Formula & System & Method & Remark & Result \\
\hline
monoclinic ZrO2 & substitutional chromium impurity at the zirconium site (Cr_{Zr}), net magnetization 1 μB (q = +1), 2 μB (q = 0) & DFT (r2SCAN) & this method missed its lab check & (+/0) donor level above the valence band 0.65 eV; (+/0) donor level below the conduction band 3.51 eV \\
EtI adsorbed on Si(100)-(2×1), with one OH and one H on each dimer, and every OH on the same side of the row & coverage 0.85 per nm², intact & RPBE-D3//r2SCAN+rVV10 & not checked against measurements & adsorption energy E_ads (negative = exothermic) -0.40 eV \\
surface reaction SiF2I(ads) → SiF2(ads) + I(ads) on C49-TiSi2(021) with Si termination (lattice parameters a < c < b) & - & rev-vdW-DF2 & this method missed its lab check; a pose with a barely broken bond is lower; the surface itself rearranges; an earlier saddle may be higher & activation barrier relative to the adsorbed reactant 0.00 eV \\
Nb2O5 with an amorphous structure & one Ar atom, lowest-energy solute site in one amorphous cell, centred 2.73 Å from the nearest atom of the solute-free host, minimum solute–host separation r(Ar–O) = 2.88 Å & r2SCAN+rVV10 & not checked against measurements; a learned potential made the glass & solution energy E_sol (gas-phase reference, negative = bound) 0.05 eV; vibrational zero-point contribution to the solution energy E_sol 0.02 eV \\
In-Ga-Zn oxide (amorphous, 4:1:1 metal atomic ratio) & O atom (bonded to 2 In and 1 Ga; 2.90 Å from the defect) at an O vacancy (charge +2; the missing O was bonded to 3 In and 1 Ga; nearest metals In at 2.2 Å, In at 2.4 Å, Ga at 2.6 Å, In at 2.8 Å and In at 3.8 Å) & DFT (r2SCAN) & such values missed their lab check; a learned potential made the glass & NQCC C_Q for ¹⁷O 4.06 MHz; quadrupole asymmetry parameter η 0.49 \\
gas-phase reaction SiF3(NH2) → SiF3 + NH2 & - & CCSD(T)//PBE0-D3(BJ) & not checked against measurements & bond dissociation enthalpy at 298 K 497.8 kJ mol⁻¹ \\
gaseous CrO2H(OiPr) & name: hydrido(isopropoxo)dioxochromium & B2GP-PLYP-D3(BJ)//ωB97X-D3(BJ) & not checked against measurements; the double hybrid and the other functionals disagree; spin-contaminated & adiabatic ionization energy (AIE) including structural rearrangement of the cation 9.70 eV; adiabatic EA 1.44 eV; E(neutral) − E(anion) at the anion's equilibrium geometry 1.67 eV \\
neon–mercury neutral-atom pair in isolation & lowest-lying state found, measured from the free-atom dissociation limit & scalar-relativistic ωB97M-V & not checked against measurements & interatomic potential energy U(r) at r = 2 Å 1.933 eV; interatomic potential energy U(r) at r = 2.2 Å 0.946 eV; interatomic potential energy U(r) at r = 2.4 Å 0.461 eV; interatomic potential energy U(r) at r = 2.6 Å 0.219 eV; interatomic potential energy U(r) at r = 2.8 Å 0.098 eV; interatomic potential energy U(r) at r = 3 Å 0.039 eV \\
bare (110) face of RuAl & Ga atom (bonded to 2 C, and to 2 Ru and Al of the surface) of intact adsorbed GaEt3, coverage 1.00 × 10¹⁴ cm⁻² & r2SCAN+rVV10 & partly dissociated, with a bond stretched by over 18%; at best metastable, as a reacted form is lower & shortest Ga–C bond length 2.00 angstrom; d_max(Ga–C) 2.02 angstrom; shortest adsorbate–surface Ga–Ru distance 2.53 angstrom; longest Ga–Ru bond length to the surface 2.67 angstrom; d(Ga–Al_surf) 2.64 angstrom; height z (z = 0 at the top heavy atom of the adsorbate-free surface) 2.1 angstrom \\
the reaction TiH(NH2)F* → TiH(NH2)* + F* on N/Ti-terminated TiN(100) & - & rev-vdW-DF2 & - & titanium-fluorine distance in the activated complex (bond being broken) 3.87 angstrom; transition-state imaginary-mode wavenumber with immobile slab atoms, sign dropped 110 cm^-1; net Bader charge on the adsorbate in the activated complex -0.39 e; ZPE correction to the forward barrier -0.01 eV \\
CH3CH2CH* → CH3CH2C* + H* on the Si-terminated Mo3Si(110) surface & - & r2SCAN+rVV10//rev-vdW-DF2 & not checked against measurements & reaction energy E_rxn, non-interacting separate adsorbates 0.26 eV \\
amorphous InGaZnO4 of low density (4.75 g/cm³) & O atom (of a hydroxyl; neighbours Zn at 1.96 Å (which has 4 O), Zn at 2.02 Å (4 O), In at 2.52 Å (5 O); H at 0.963 Å; 0.96 Å from the defect) at interstitial H (charge +1; as a hydroxyl; nearest metals Zn at 2.6 Å, Zn at 2.6 Å and In at 3.1 Å) & LAK with a full core hole on r2SCAN geometries & such values missed their lab check; a learned potential made the glass & change in oxygen K-edge X-ray absorption onset energy from that of the same atom without the defect 2.17 eV; shift of the intensity-weighted mean energy of the O K-edge absorption vs. the same atom with the defect absent 0.59 eV \\
gaseous Ti(SH)2 & name: bis(sulfanyl)titanium & PBE0-D3(BJ)//ωB97X-D3(BJ) & the singlet is spin-contaminated, so the true gap is probably about twice this & singlet–triplet electronic energy gap (E_S − E_T) 0.39 eV \\
isolated slab with 4 metal-atom layers built from bulk ferroelectric Pca21 HfO2 in the (001) orientation & [001] polar axis, fluorine replacing oxygen 2 for 1, 2 O replaced per 26 Å² on each face, face polarity from the unrelaxed cut & r2SCAN on r2SCAN+rVV10 geometries & not checked against measurements; the film left that phase as it relaxed, and what it became depends on the search; rough, as the bare film leaves this phase & substitution energy per O replaced with 2 F, relative to the clean slab, with HF as reactant and H2O as by-product (negative if exothermic) -2.654 eV \\
CH3-covered Mo/Si-terminated tetragonal MoSi2(110) & cell cross-section 1.25 nm^2 & rev-vdW-DF2 & the surface itself rearranges; at best metastable in rev-vdW-DF2; a forced packing, past saturation & work function of the adsorbate-covered surface at 12.8 per nm² 3.92 eV; average QTAIM (Bader) charge per adsorbate at 12.8 nm⁻² -0.55 e \\
In-Ga-Zn oxide (amorphous, 1:2:1 metal atomic ratio) & O atom (bonded to 1 In, 1 Ga and 1 Zn at 1.78 to 2.08 Å), undefected host, quenched structure no. 1 & LAK on r2SCAN geometries & such values missed their lab check; a learned potential made the glass & NQCC C_Q for ¹⁷O 4.50 MHz \\